ZrCr6Ge6 (P6/mmm), -0.75% [0001] uniaxial strain by PET-OMat-S (machine-learned potential) → energy relative to the unstrained cell 0.752 meV/atom, uniaxial stress, positive in tension -2.345 GPa
BeZn5Te6 (P3m1) by Hartree-Fock → theoretical smallest direct gap 8.461 eV
Ge2CuS3 (P-3m1) by r²SCAN → energy of formation -0.17 eV per atom
C4H6 (C2/m), -2.25% biaxial strain parallel to (001) by SCC-DFTB+LJ (tight binding) → hole mass (harmonic mean over directions) 1.927 m_e
InAl3PSb3 (R3m) by PET-OMAD-S (machine-learned potential) → bulk modulus 53 GPa
BaPb2P2O8 (R3m) by GGA-PBEsol (remark: without LO-TO splitting) → top optical phonon 1033 cm⁻¹
NaLuAg2Cl6 (R3), at 6 gigapascals by LDA → mean electron mass 0.38 electron masses
CaPd5AlGa (Fmm2) by LDA → density of states within about 0.4 eV of the Fermi level 0.344 states/eV per atom
Cs2Li4ReO6 (P-3m1) by r²SCAN (remark: doubtful: two programs disagree under PBEsol) → largest spin moment on one atom 0.441 μB
iron monosilicide (FeSi) (P21/c), +0.8% [100] uniaxial strain by r²SCAN → longest distance from Si to its first shell of neighbours 2.774 Å, mean transverse strain -0.228 %
TaNb3B4 (Pm-3m) by WC → density of states within about 0.2 eV of the Fermi level 0.218 states/eV per atom
MgHg4S4Te (I-4m2) by MACE-MPA-0 (machine-learned potential) → lowest optical phonon at the zone centre (negative if imaginary) 14.81 cm⁻¹